Computed values

With DFT (r2SCAN), we obtain for Yb$_5$Pt$_3$ (P6$_3$/mcm) a ρ of 12.78 g/cm³, a formation energy with respect to competing phases of 3 meV per atom, a cohesive energy of 4.46 eV/atom and a DOS at E$_F$ of 1.00 per eV per atom.
Calculations on Rb$_3$CuSnO$_5$ (P2$_1$/m) with hybrid DFT (HSE06) yield a computed smallest direct gap of 3.00 eV.
Calculations on BaSi$_2$O$_5$ (barium disilicate) (Cmc2$_1$) with DFT (PBE) yield a ρ of 3.11 g/cm³, a formation energy with respect to competing phases of 62 meV per atom and a cohesive energy of 6.19 eV/atom. As measured, BaSi2O5 (orthorhombic, Pnma) has a density of 3.7 g/cm³ (298 K).
Calculations on A15 V$_3$Al with DFT (r2SCAN) yield a total magnetic moment per atom of 0.00 μB/atom.